Computed values

Q: What does r2SCAN give for Ga2Fe2Y2C [C2/m]?
A: The bulk modulus is 97 GPa.

Task: estimate the r²SCAN+rVV10 result for Cd6Ag7 [R-3m].
Answer: bulk modulus 85 GPa